Calculated properties

Compound & Space group & Case & Theory & Atomic volume [Å³/atom] \\
\hline
ClHLi₂O & Pnma, orthorhombic & under biaxial strain of +2.4% in the (001) plane & PET-OMAD-S (machine-learned potential) & 15 \\
CSi₅ & P3m1, trigonal & - & PET-OMat-S (machine-learned potential) & 17 \\